ceria (cerium dioxide) in Fm-3m, (111) facet, 12.5 Å thin film by MACE-MPA-0 (machine-learned potential) → surface energy per unit area 0.58 J/m²; vs experimental value: CeO2 (Fm-3m): mean surface energy 0.86 J/m² (surface enthalpy, hydrated surface, averaged over facets, calorimetry on nanoparticles)
GeSi2 in P63/mmc, Ge(i)^{0} center, silicon-rich, 36 atoms/cell by GAM (remark: doubtful: it includes the strain energy of another functional's geometry) → E_f 2.75 eV